1. AgIn8 (I4/mmm), (110) surface, 13.9 Å film: HSE density of states within about 0.2 eV of the Fermi energy 0.373 states/eV per atom
2. CdI2-type silicon(IV) sulfide (P-3m1), ruthenium replacing silicon, 1 in 9: DD-r2SCANH M_tot per cell 2 Bohr magnetons, largest on-site spin moment 1.317 Bohr magnetons
3. TlIO4 (thallium metaperiodate) (I41/a): r2SCAN+SOC average volume per atom 18.4 A^3/atom
4. SrMgZn, (001)-oriented slab, about 8 Å thick (on the ordered crystal's own axes): r²SCAN density of states within about 0.2 eV of the Fermi energy 0.803 states/eV per atom